{"compound": "Hf2ZrSe6", "system": "isolated sheet, ε_biax = -3% in plane", "method": "DFT (PBEsol)", "electron work function [eV]": 5.18}
{"compound": "GeBiSbTe4", "system": "isolated sheet", "method": "AM05", "remark": "doubtful", "E_vac − E_CBM [eV]": 4.69}